Simulation summary

Task: estimate the DFT (r2SCAN) result for an O atom (bonded to 2 In and 2 Zn at 1.95 to 2.16 Å) in amorphous InZnO_x (In/Zn = 1/2) (defect-free quenched configuration #5) (remark: such values missed their lab check; a learned potential made the glass).
Answer: quadrupole coupling C_Q of ¹⁷O 2.31 MHz and field-gradient asymmetry η 0.67

Task: estimate the DD-RSH-CAM result for substitutional Ru on the Al site in Al8SbAs7 in F-43m (ordered-alloy host, Wyckoff position 16e, coordinated by 3 As and 1 Sb (mean bond length 2.49 Å)).
Answer: distance from the Ru atom to its nearest neighbour, As (charge +1) 2.37 Å, displacement of the Ru atom from the lattice site (charge +1) 0.05 Å, distance from the Ru atom to its nearest neighbour, As (charge 0) 2.39 Å, displacement of the Ru atom from the lattice site (charge 0) 0.11 Å, distance from the Ru atom to its nearest neighbour, As (charge -1) 2.44 Å and displacement of the Ru atom from the lattice site (charge -1) 0.14 Å

Task: estimate the PBEsol ΔSCF on r²SCAN+rVV10 geometries result for a Ga atom (bonded to 3 C, and to O of the surface) of intact adsorbed GaMe3 on Si3N4(0001) (β phase, OH: 6.0 nm⁻², NH: 6.0 nm⁻²) (θ = 0.67 nm⁻²) (remark: not checked against measurements; the surface is metastable, as it has a lower form).
Answer: core-level Ga 2p3/2 binding-energy shift (relative to Ga bonded to 3 C in gaseous GaMe3) -1.21 eV

Q: What does r²SCAN+rVV10 give for one CO2 molecule in GeSe2 in the amorphous state (most favorable site in one cell, center to nearest glass atom 3.47 Å before insertion, shortest contact after insertion 3.31 Å for O–Se) (remark: not checked against measurements; a learned potential made the glass)?
A: The solution energy (from the free gas, negative if bound) is -0.48 eV and the zero-point correction to the solution energy is 0.01 eV.

Task: estimate the DFT (r2SCAN) result for diffusion of the pair of substitutional Ru and a vacancy on Al sites along the Σ5 (310)[001] symmetric tilt grain boundary in CsCl-type RhAl (remark: not checked against measurements; not relaxed in its magnetic state).
Answer: segregation energy from the same defect in bulk RhAl (negative if bound) -1.37 eV

Q: What does DFT (PBEsol) give for the band of the O-H stretch of hydrogen-bonded OH bonded to Si (one mode per cell) at the reacting site after the step O-MoOCl3* + NH3 → O-MoOCl2(NH2)* + HCl (earlier: MoOCl4 binds at O-H and loses Cl as HCl) on α-cristobalite SiO2(101) with 4.9 single silanols per nm² (1.6 nm² cell) (remark: not checked against measurements; the product may have lower forms)?
A: The infrared intensity (per cell, field normal to the surface) is 400 km/mol.

Task: estimate the rev-vdW-DF2 result for an atomic F adlayer on the Co/Si-terminated CoSi2(110) surface (F at a coverage of 4.9 × 10¹⁸ atoms m⁻²) (remark: this method missed its lab check on pure metals).
Answer: mean adsorption energy per F atom (F taken from gaseous HF minus ½ H2, negative if exothermic) -1.07 eV

Task: estimate the DD-PBE0 on HSE06 geometries result for substitutional Mo on the Sn site in rutile tin dioxide (charge 0, spin 1, about C2h symmetry, nucleus: Sn with 6 O at 2.06 to 2.09 Å, 3.72 Å from the atom with the most spin, mean of 4 alike).
Answer: net spin on the atom (in its Voronoi cell) 0.005 electrons